Calculated properties

- the gas-phase dissociation HC3N⁺ → NCC + CH⁺, parent molecule: cyanoacetylene: ωB97M-V//ωB97X-D3(BJ) (remark: not checked against measurements) E_diss at 0 K 8.43 eV
- the gas-phase dissociation TiEtCl2⁺ → TiEtCl + Cl⁺: ωB97M-V//ωB97X-D3(BJ) (remark: not checked against measurements) E_diss at 0 K 10.03 eV